Simulation summary

| Compound | Case | Method | Remark | Standard-state Gibbs free energy change (25 °C) [kJ/mol] |
|---|---|---|---|---|
| aqueous conversion of [Ag(C2HO4)(H2O)2] (distorted T-shaped, singlet, ligand bound by 1 carboxyl O, protonated at carboxyl O) to [Ag(C2HO4)(H2O)] (linear, singlet, ligand bound by 1 carboxyl O, protonated at carboxyl O) | balanced by liquid water; ligand, in any protonation state: oxalate | LC-ωPBE-D3(BJ)/SMD//B3LYP-D4 with no outer waters | not checked against measurements | -5.1 |
| aqueous conversion of [Ru(C2HO4)(H2O)5]⁺ (octahedral, singlet, ligand bound by 1 carboxyl O, protonated at carboxyl O) to [Ru(C2HO4)(H2O)4]⁺ (octahedral, singlet, ligand bound by 2 carboxyl O, protonated at carboxyl O) | balanced by liquid water; ligand, in any protonation state: oxalate | PBE0-D3(BJ)/SMD//B3LYP-D4 with no outer waters | not checked against measurements | 3.7 |
| aqueous conversion of [Zr(C9H6NO)(OH)3(H2O)] (distorted octahedral, singlet, ligand bound by 1 phenolic O and 1 ring N) to [Zr(C9H7NO)(OH)4(H2O)] (octahedral, singlet, ligand bound by 1 phenolic O, protonated at ring N) | balanced by liquid water; ligand, in any protonation state: 8-hydroxyquinolinate | ωB97M-V/SMD//B3LYP-D4 with no outer waters | not checked against measurements | 32.6 |
| aqueous conversion of [Ta(C5H9NO2)(OH)5] (octahedral, singlet, ligand bound by 1 carboxyl O, protonated at amine N) to [TaO(C5H9NO2)(OH)3(H2O)] (octahedral, singlet, ligand bound by 1 carboxyl O, protonated at amine N) | balanced by liquid water; ligand, in any protonation state: L-prolinate | r²SCAN-D4/SMD//B3LYP-D4 with no outer waters | not checked against measurements | 0.6 |
| aqueous conversion of [Hf(C6H4NO2)(OH)(H2O)5]²⁺ (dodecahedral, singlet, ligand bound by 1 carboxyl O and 1 ring N) to [Hf(C6H4NO2)(OH)(H2O)4]²⁺ (pentagonal bipyramidal, singlet, ligand bound by 1 carboxyl O and 1 ring N) | balanced by liquid water; ligand, in any protonation state: picolinate | ωB97M-V/SMD//B3LYP-D4 with no outer waters | not checked against measurements | -1.6 |
| aqueous conversion of [AsO2(H3SiO4)2]⁻ (tetrahedral, singlet, ligand bound by 2 O, protonated at O ×6) to [AsO(H3SiO4)2(OH)2]⁻ (trigonal bipyramidal, singlet, ligand bound by 2 O, protonated at O ×6) | balanced by liquid water; ligand, in any protonation state: silicate | ωB97M-V/SMD//B3LYP-D4 with no outer waters | not checked against measurements | 25.8 |
| aqueous conversion of [Zn(C5H7NO4)(H2O)4] (octahedral, singlet, ligand bound by 1 amine N and 1 carboxyl O) to [Zn(C5H7NO4)(H2O)2] (trigonal bipyramidal, singlet, ligand bound by 1 amine N and 2 carboxyl O) | balanced by liquid water; ligand, in any protonation state: L-glutamate | ωB97M-V/SMD//B3LYP-D4 with 12 explicit outer waters and a learned potential's vibrations | not checked against measurements; unsure by about 10 kJ/mol | 12.0 |
| aqueous conversion of [Ga(CH2N5)(CH3N5)(OH)2(H2O)] (trigonal bipyramidal, singlet, ligand bound by 2 ring N, protonated at ring N) to [Ga(CH2N5)(CH3N5)(OH)2] (tetrahedral, singlet, ligand bound by 2 ring N, protonated at ring N) | balanced by liquid water; ligand, in any protonation state: 5-aminotetrazolate | ωB97M-V/SMD//B3LYP-D4 with 12 explicit outer waters and a learned potential's vibrations | not checked against measurements; unsure by about 10 kJ/mol | 23.0 |
| aqueous conversion of [Ca(SO4)(OH)(H2O)5]⁻ (distorted pentagonal bipyramidal, singlet, ligand bound by 1 sulfuryl O) to [Ca(SO4)(OH)(H2O)4]⁻ (pentagonal bipyramidal, singlet, ligand bound by 2 sulfuryl O) | balanced by liquid water; ligand, in any protonation state: sulfate | PBE0-D3(BJ)/SMD//B3LYP-D4 with no outer waters | not checked against measurements | 2.7 |
| the aqueous conversion of [Ga(NO3)3(H2O)3] (octahedral, singlet, ligand bound by 3 O) to [Ga(NO3)3(H2O)2] (octahedral, singlet, ligand bound by 4 O) | balanced by liquid water; ligand, in any protonation state: nitrate | LC-ωPBE-D3(BJ)/SMD//B3LYP-D4 with no outer waters | not checked against measurements | 3.5 |
| aqueous conversion of [WO2(C6H4NO2)(OH)2]⁻ (distorted octahedral, singlet, ligand bound by 1 carboxyl O and 1 ring N) to [WO3(C6H4NO2)(H2O)]⁻ (octahedral, singlet, ligand bound by 1 carboxyl O and 1 ring N) | balanced by liquid water; ligand, in any protonation state: picolinate | LC-ωPBE-D3(BJ)/SMD//B3LYP-D4 with no outer waters | not checked against measurements | 16.3 |
| the aqueous conversion of [Cd(C6H6O7)(H2O)3] (octahedral, singlet, ligand bound by 1 alcohol OH and 2 carboxyl O, protonated at carboxyl O and coordinated alcohol O) to [Cd(C6H6O7)(H2O)6] (capped octahedral, singlet, ligand bound by 1 carboxyl O, protonated at alcohol O and carboxyl O) | balanced by liquid water; ligand, in any protonation state: citrate | ωB97M-V/SMD//B3LYP-D4 with 12 explicit outer waters and a learned potential's vibrations | not checked against measurements; unsure by about 10 kJ/mol | 29.0 |
| aqueous conversion of [Y(H3SiO4)(OH)(H2O)6]⁺ (square antiprismatic, singlet, ligand bound by 1 O, protonated at O ×3) to [Y(H3SiO4)(OH)(H2O)4]⁺ (octahedral, singlet, ligand bound by 1 O, protonated at O ×3) | balanced by liquid water; ligand, in any protonation state: silicate | LC-ωPBE-D3(BJ)/SMD//B3LYP-D4 with no outer waters | not checked against measurements | 2.6 |
| aqueous conversion of [Ta(HPO4)(H2PO4)(OH)3]⁻ (distorted octahedral, singlet, ligand bound by 3 phosphoryl O, protonated at phosphoryl O ×3) to [Ta(HPO4)(H2PO4)(OH)3(H2O)]⁻ (pentagonal bipyramidal, singlet, ligand bound by 3 phosphoryl O, protonated at phosphoryl O ×3) | balanced by liquid water; ligand, in any protonation state: phosphate | r²SCAN-D4/SMD//B3LYP-D4 with no outer waters | not checked against measurements | 16.0 |
| the aqueous conversion of [Mn(HNO3)(OH)(H2O)4]²⁺ (octahedral, quintet, ligand bound by 1 O, protonated at O) to [Mn(NO3)(H2O)4]²⁺ (octahedral, quintet, ligand bound by 2 O) | balanced by liquid water; ligand, in any protonation state: nitrate | ωB97M-V/SMD//B3LYP-D4 with no outer waters | not checked against measurements | 9.8 |
| the aqueous conversion of [Ce(C2H6O7P2)(H2O)6]⁺ (capped square antiprismatic, doublet, ligand bound by 1 alcohol OH and 2 phosphoryl O, protonated at coordinated alcohol O and phosphoryl O ×2) to [Ce(C2H6O7P2)(H2O)6]⁺ (square antiprismatic, doublet, ligand bound by 2 phosphoryl O, protonated at alcohol O and phosphoryl O ×2) | ligand, in any protonation state: 1-hydroxyethane-1,1-diphosphonate | LC-ωPBE-D3(BJ)/SMD//B3LYP-D4 with no outer waters | not checked against measurements | 0.7 |
| the aqueous conversion of [Hf(C6H4NO2)(OH)5]²⁻ (pentagonal bipyramidal, singlet, ligand bound by 1 carboxyl O and 1 ring N) to [Hf(C6H4NO2)(OH)5]²⁻ (octahedral, singlet, ligand bound by 1 carboxyl O) | ligand, in any protonation state: picolinate | PBE0-D3(BJ)/SMD//B3LYP-D4 with no outer waters | not checked against measurements | -7.4 |
| aqueous conversion of [Co(H2PO4)2(H2O)4]⁺ (octahedral, singlet, ligand bound by 2 phosphoryl O, protonated at phosphoryl O ×4) to [Co(H2PO4)(H3PO4)(OH)(H2O)2]⁺ (trigonal bipyramidal, quintet, ligand bound by 2 phosphoryl O, protonated at phosphoryl O ×5) | balanced by liquid water; ligand, in any protonation state: phosphate | r²SCAN-D4/SMD//B3LYP-D4 with no outer waters | not checked against measurements | 39.7 |
| aqueous conversion of [Hg(C6H5N3)(H2O)5]²⁺ (octahedral, singlet, ligand bound by 1 ring N, protonated at ring N) to [Hg(C6H5N3)(H2O)4]²⁺ (square pyramidal, singlet, ligand bound by 1 ring N, protonated at ring N) | balanced by liquid water; ligand, in any protonation state: benzotriazole | ωB97M-V/SMD//B3LYP-D4 with 12 explicit outer waters and a learned potential's vibrations | not checked against measurements; unsure by about 10 kJ/mol | 1.0 |
| aqueous conversion of [Mo(C2H4NO2)(OH)3(H2O)] (distorted octahedral, triplet, ligand bound by 1 amine N and 1 carboxyl O) to [MoO(C2H4NO2)(OH)(H2O)] (trigonal bipyramidal, singlet, ligand bound by 1 amine N and 1 carboxyl O) | balanced by liquid water; ligand, in any protonation state: glycinate | r²SCAN-D4/SMD//B3LYP-D4 with no outer waters | not checked against measurements | 34.3 |
| aqueous conversion of [CeO(C2H5NO2)(H2O)5]²⁺ (pentagonal bipyramidal, singlet, ligand bound by 1 carboxyl O, protonated at amine N) to [Ce(C2H5NO2)(OH)2(H2O)4]²⁺ (dodecahedral, singlet, ligand bound by 2 carboxyl O, protonated at amine N) | balanced by liquid water; ligand, in any protonation state: glycinate | PBE0-D3(BJ)/SMD//B3LYP-D4 with no outer waters | not checked against measurements | 12.0 |
| the aqueous conversion of [Sn(SO4)(OH)(H2O)2]⁻ (distorted seesaw, singlet, ligand bound by 1 sulfuryl O) to [Sn(SO4)(OH)(H2O)]⁻ (trigonal pyramidal, singlet, ligand bound by 1 sulfuryl O) | balanced by liquid water; ligand, in any protonation state: sulfate | LC-ωPBE-D3(BJ)/SMD//B3LYP-D4 with no outer waters | not checked against measurements | -13.1 |
| aqueous conversion of [Hf(C4H6NO4)(OH)3(H2O)2] (distorted octahedral, singlet, ligand bound by 1 carboxyl O, protonated at amine N) to [Hf(C4H5NO4)(OH)2(H2O)] (octahedral, singlet, ligand bound by 1 amine N and 2 carboxyl O) | balanced by liquid water; ligand, in any protonation state: L-aspartate | r²SCAN-D4/SMD//B3LYP-D4 with no outer waters | not checked against measurements | 4.9 |
| aqueous conversion of [WO3(C3H4O3)]²⁻ (distorted trigonal bipyramidal, singlet, ligand bound by 1 alcohol O and 1 carboxyl O) to [WO2(C3H4O3)(OH)2]²⁻ (octahedral, singlet, ligand bound by 1 alcohol O and 1 carboxyl O) | balanced by liquid water; ligand, in any protonation state: L-lactate | PBE0-D3(BJ)/SMD//B3LYP-D4 with no outer waters | not checked against measurements | 20.3 |
| aqueous conversion of [Ce(C7H4O3)(H2O)6]⁺ (square antiprismatic, doublet, ligand bound by 1 carboxyl O and 1 phenolic O) to [Ce(C7H4O3)(H2O)7]⁺ (capped square antiprismatic, doublet, ligand bound by 1 carboxyl O and 1 phenolic O) | balanced by liquid water; ligand, in any protonation state: salicylate | r²SCAN-D4/SMD//B3LYP-D4 with no outer waters | not checked against measurements; Ce's f orbital was held fixed, which can move it by several kJ/mol | 4.8 |
| aqueous conversion of [Ru(H2PO4)(OH)3(H2O)2] (octahedral, triplet, ligand bound by 1 phosphoryl O, protonated at phosphoryl O ×2) to [Ru(H2PO4)(OH)3(H2O)2] (octahedral, singlet, ligand bound by 1 phosphoryl O, protonated at phosphoryl O ×2) | ligand, in any protonation state: phosphate | ωB97M-V/SMD//B3LYP-D4 with no outer waters | not checked against measurements | 22.6 |
| aqueous conversion of [Bi(C2H4NO2)(OH)(H2O)3]⁺ (pentagonal pyramidal, singlet, ligand bound by 1 amine N and 1 carboxyl O) to [Bi(C2H4NO2)(OH)(H2O)]⁺ (seesaw, singlet, ligand bound by 1 amine N and 1 carboxyl O) | balanced by liquid water; ligand, in any protonation state: glycinate | ωB97M-V/SMD//B3LYP-D4 with no outer waters | not checked against measurements | -0.6 |
| aqueous conversion of [Ba(H3SiO4)(H2O)8]⁺ (capped square antiprismatic, singlet, ligand bound by 1 OH, protonated at O ×2 and coordinated O) to [Ba(H3SiO4)(H2O)6]⁺ (dodecahedral, singlet, ligand bound by 1 O and 1 OH, protonated at O ×2 and coordinated O) | balanced by liquid water; ligand, in any protonation state: silicate | r²SCAN-D4/SMD//B3LYP-D4 with no outer waters | not checked against measurements | 7.0 |
| the aqueous conversion of [Al(C2H4NO2)3] (octahedral, singlet, ligand bound by 3 amine N and 3 carboxyl O) to [Al(C2H4NO2)2(C2H5NO2)(OH)] (octahedral, singlet, ligand bound by 2 amine N and 3 carboxyl O, protonated at amine N) | balanced by liquid water; ligand, in any protonation state: glycinate | r²SCAN-D4/SMD//B3LYP-D4 with no outer waters | not checked against measurements | 17.5 |
| aqueous conversion of [Ce(C3H6NO3)(H2O)6]²⁺ (capped square antiprismatic, doublet, ligand bound by 1 alcohol OH, 1 amine N and 1 carboxyl O, protonated at coordinated alcohol O) to [Ce(C3H6NO3)(H2O)7]²⁺ (tricapped trigonal prismatic, doublet, ligand bound by 1 amine N and 1 carboxyl O, protonated at alcohol O) | balanced by liquid water; ligand, in any protonation state: L-serinate | LC-ωPBE-D3(BJ)/SMD//B3LYP-D4 with no outer waters | not checked against measurements | 28.1 |
| aqueous conversion of [SnCl2(H2O)] (trigonal pyramidal, singlet) to [SnCl2(H2O)2] (seesaw, singlet) | balancing H2O in the liquid state | ωB97M-V/SMD//B3LYP-D4 with no outer waters | not checked against measurements | 2.6 |
| aqueous conversion of [Cd(C2HO4)(H2O)5]⁺ (octahedral, singlet, ligand bound by 1 carboxyl O, protonated at carboxyl O) to [Cd(C2HO4)(H2O)6]⁺ (pentagonal bipyramidal, singlet, ligand bound by 1 carboxyl O, protonated at carboxyl O) | balanced by liquid water; ligand, in any protonation state: oxalate | ωB97M-V/SMD//B3LYP-D4 with no outer waters | not checked against measurements | 8.6 |